DFT results

| Crystal | Space group | System | Functional | Remark | Result | measured |
|---|---|---|---|---|---|---|
| AlN (aluminium nitride) | - | two-dimensional (2D) nanosheet | r2SCAN | - | electron affinity 2.08 eV | - |
| SnBi2S6 | R3 | -1% biaxial strain parallel to (0001) | PBE+D3(BJ) | - | strain normal to the (0001) plane 0.622 % | - |
| cubic gallium monoarsenide | - | - | PBEsol | - | shear modulus (Hill average) 42.90 GPa; Young's modulus (Hill average) 106.5 GPa; elastic constant C11 108.4 GPa; elastic constant C12 48.50 GPa; elastic constant C44 54.59 GPa | shear modulus = 46.6 GPa, Young's modulus = 116 GPa, C11 = 120 GPa (zincblende), C12 = 53.5 GPa (cubic, single crystal, 298 K), C44 = 59.4 GPa (zinc blende) |
| InGa2B2P5 | I-4m2 | -1% biaxial strain parallel to (001) | PET-OMAD-S (machine-learned potential) | - | energy relative to the unstrained cell 1.942 meV/atom; mean in-plane stress, positive in tension -1.835 GPa | - |
| NbWS2Te2 | P-6m2 | - | r2SCAN+rVV10 | - | volume 22.0 Å³ per atom | - |
| MoNbSi4 | Amm2 | - | BLYP | - | density of states within about 0.2 eV of the Fermi level 0.597 states/eV per atom | - |
| BiVC2 | P6_3mc | +1.2% biaxial strain parallel to (0001) | PBE+D3(BJ) | - | strain normal to the (0001) plane -1.243 % | - |
| In3GaTe2Se2 | - | sheet, -1% uniaxial strain in its plane, at right angles to a shortest lattice vector | SCAN | doubtful | electron affinity 4.26 eV | - |
| NaCsGeBr6 | F-43m | - | PET-MAD-S 1.6 (machine-learned potential) | - | shear modulus (Hill average) 6.39 GPa; Young's modulus (Hill average) 16.73 GPa; elastic constant C11 28.50 GPa; elastic constant C12 7.73 GPa; elastic constant C44 4.56 GPa; Poisson's ratio (Hill average) 0.310 | - |
| InGaPAs | Pmm2 | +2.4% uniaxial strain along [010] | SevenNet-l3i5+D3(BJ) (machine-learned potential) | without LO-TO splitting | highest zone-center phonon frequency 334 cm⁻¹ | - |
| Pb2FeTaO6 (lead ferrotantalate) | P4/mmm | - | PBEsol | not the ground state | net magnetic moment 0.38 μB per atom | - |
| C14 TaMn2 | - | +1.6% biaxial strain parallel to (0001) | CHGNet 0.3.0 (machine-learned potential) | without LO-TO splitting | highest zone-center phonon frequency 184 cm⁻¹ | - |
| InGa2N3 | I-4m2 | -2% biaxial strain in the (001) plane | PBE | - | calculated smallest direct gap 0.802 eV | - |
| MgMnTe2 | P-4m2 | - | LDA | - | largest spin moment on one atom 3.982 μB | - |
| In2Ga4As5Sb | P3m1 | - | PBE | - | formation energy -0.25 eV per atom | - |
| Mg2GeSiO6 | R3 | +1% biaxial strain parallel to (0001) | PBEsol | - | lattice constant a 4.910 Å; lattice constant c 13.59 Å; density 4.307 g/cm³; mean distance to the nearest neighbour 1.863 Å; shortest distance from Si to its first shell of neighbours 1.785 Å; longest distance from Si to its first shell of neighbours 1.852 Å | - |